{"formula": "beta-Ga2O3", "case": "defect pair of Ge on the Ga site and Ti on the Ga site, charge +1, spin 1/2, on the Ga site with 4 O at a mean 1.84 Å and the Ga site with 6 O at a mean 2.00 Å, about C1 symmetry, nucleus: Ti with 6 O at 1.96 to 2.13 Å, part of the defect and with the most spin", "xc": "DFT-HSE06", "remark": "not checked against measurements", "e²qQ/h of ⁴⁷Ti [MHz]": 34.0, "η_EFG": 0.56}
{"formula": "monoclinic HfO2", "case": "defect pair of S on the O site and Ti on the Hf site, charge +1, spin 1/2, on the O site with 3 Hf at a mean 2.08 Å, about C1 symmetry, nucleus: Ti with 6 O at 1.87 to 2.45 Å and 1 S at 2.32 Å, part of the defect, 2.32 Å from the atom with the most spin", "xc": "DFT-HSE06", "remark": "not checked against measurements; this charge is never the stable one", "e²qQ/h of ⁴⁷Ti [MHz]": -36.8, "η_EFG": 0.60}
{"formula": "rutile TiO2", "sg": "P42/mnm", "case": "defect pair of Mg on the Ti site and a missing O atom, charge -1, spin 1/2, about C1 symmetry, nucleus: Ti with 6 O at 1.88 to 2.02 Å, 2.93 Å from the atom with the most spin", "xc": "r2SCAN on HSE06 geometries", "remark": "not checked against measurements", "e²qQ/h of ⁴⁷Ti [MHz]": 15.4}
{"formula": "4H-SiC", "case": "defect pair of Mg on the Si site and Ti on the Si site, 4H polytype, charge 0, spin 1, on the quasi-cubic site of Si and the quasi-cubic site of Si, about C1 symmetry, nucleus: Ti with 4 C at 1.91 to 2.03 Å, part of the defect, 4.98 Å from the atom with the most spin", "xc": "DFT-HSE06", "remark": "not checked against measurements; the ground state is unsure; the sign means little, as η is near 1", "e²qQ/h of ⁴⁷Ti [MHz]": -18.1, "η_EFG": 0.97}
{"formula": "tetragonal SrTiO3", "sg": "I4/mcm", "case": "Ag on Ti's site, charge -2, spin 1/2, about Ci symmetry, nucleus: Ti with 6 O at 1.80 to 2.02 Å, 3.89 Å from the atom with the most spin, mean of 2 alike", "xc": "PBEsol on HSE06 geometries", "remark": "not checked against measurements; some of the distortion may be the host's own", "e²qQ/h of ⁴⁷Ti [MHz]": -30.2}
{"formula": "diamond-cubic Ge", "sg": "Fd-3m", "case": "interstitial Ti, at the measured lattice, charge +1, spin 3/2, about Td symmetry, nucleus: Ti with 10 Ge at 2.57 to 2.88 Å, part of the defect and with the most spin", "xc": "PBEsol on HSE06 geometries", "remark": "not checked against measurements", "e²qQ/h of ⁴⁷Ti [MHz]": 0.00}
{"formula": "MgO", "sg": "Fm-3m", "case": "defect pair of Al on the Mg site and Ti on the Mg site, charge +1, spin 1, about C2v symmetry, nucleus: Ti with 6 O at 2.14 to 2.17 Å, part of the defect and with the most spin", "xc": "r2SCAN on HSE06 geometries", "remark": "not checked against measurements", "e²qQ/h of ⁴⁷Ti [MHz]": -29.8}